Formula, Space group, Case, Theory, Surface formation energy [J m⁻²]
Cd2SnGeP4, I-4, (102) surface, r2SCAN+rVV10, 0.87